compound  symmetry  system  functional  remark  result
cubic Cu2 O1  Pn-3m, no. 224  complex of a substitutional Mg impurity at the Cu site and a substitutional Mg impurity at the Cu site, charge +2, atom: Mg with 4 O at 1.94 to 2.12 Å, part of the defect  PBEsol ΔSCF on r2SCAN geometries  such values missed their lab check, which had only other elements; the frozen core may make Mg's shifts 10 to 20% too large  Mg 2p core-level shift with respect to Mg_Cu in the +1 charge state 0.48 eV
anatase TiO2  -  complex of a substitutional Mg impurity at the Ti site and a substitutional Y impurity at the Ti site, charge -1, atom: Mg with 6 O at 1.91 to 2.10 Å, part of the defect  PBEsol ΔSCF on r2SCAN geometries  such values missed their lab check, which had only other elements; the frozen core may make Mg's shifts 10 to 20% too large  Mg 2p core-level shift with respect to Mg_Ti in the -2 charge state 0.17 eV
h-BN  P6_3/mmc, no. 194  complex of a substitutional Mg impurity at the B site and a B vacancy, at the measured lattice, charge -2, atom: Mg with 4 N at 1.89 to 2.47 Å, part of the defect  r2SCAN ΔSCF  such values missed their lab check, which had only other elements; the frozen core may make Mg's shifts 10 to 20% too large  Mg 2p core-level shift with respect to Mg_B in the -1 charge state 0.06 eV; Mg 2p initial-state CLS vs. Mg_B (q = -1) 0.00 eV; final-state screening term in ΔEB(Mg 2p) relative to Mg_B(q = -1) 0.06 eV
cubic Mg1 O1  Fm-3m, no. 225  complex of a substitutional B impurity at the Mg site and an O vacancy, charge +3, atom: Mg with 5 O at 1.96 to 2.18 Å, 2.3 Å from the defect  HSE06 ΔSCF on r2SCAN geometries  such values missed their lab check, which had only other elements; the frozen core may make Mg's shifts 10 to 20% too large  ΔEB(Mg 2p) relative to the perfect crystal 1.70 eV
monoclinic Ga2O3  -  complex of a substitutional Al impurity at the Ga site and a substitutional Mg impurity at the Ga site, charge -1, on the Ga site with 6 O at 1.94 to 2.08 Å, atom: Mg with 6 O at 1.98 to 2.15 Å, part of the defect  r2SCAN ΔSCF  such values missed their lab check, which had only other elements; the frozen core may make Mg's shifts 10 to 20% too large  Mg 2p core-level shift with respect to Mg_Ga in the -1 charge state 0.05 eV; Mg 2p initial-state CLS vs. Mg_Ga (q = -1) 0.04 eV; final-state screening term in ΔEB(Mg 2p) relative to Mg_Ga(q = -1) 0.01 eV
zinc-blende InP  -  complex of a substitutional Mg impurity at the In site and a substitutional Se impurity at the P site, charge 0, atom: Mg with 3 P at 2.49 Å and 1 Se at 2.63 Å, part of the defect  PBEsol ΔSCF on r2SCAN geometries  such values missed their lab check, which had only other elements; one k-point can split like atoms by about 0.3 eV; the frozen core may make Mg's shifts 10 to 20% too large  Mg 2p core-level shift with respect to Mg_In in the -1 charge state 0.55 eV
alpha-Al2O3  -  complex of a substitutional Hf impurity at the Al site and a substitutional Mg impurity at the Al site, charge 0, atom: Mg with 6 O at 1.90 to 2.14 Å, part of the defect  HSE06 ΔSCF on r2SCAN geometries  such values missed their lab check, which had only other elements; the frozen core may make Mg's shifts 10 to 20% too large  Mg 2p core-level shift with respect to Mg_Al in the -1 charge state 0.58 eV